Computed values

1. amorphous indium gallium zinc oxide (In:Ga:Zn = 3:1:1 in atomic ratio) with interstitial oxygen, charge -1, with O bonded to Ga at 2.07 Å, Zn at 2.25 Å, In at 2.32 Å: r2SCAN (remark: a learned potential made the glass) Bader charge of that O -0.95 e